DFT results

r²SCAN+rVV10 with independent particles and HSE06's gap run on KI in Fm-3m, on the r2SCAN+rVV10 structure finished: optical dielectric constant = 2.97 [lab value: electronic permittivity 2.69 (NaCl type)]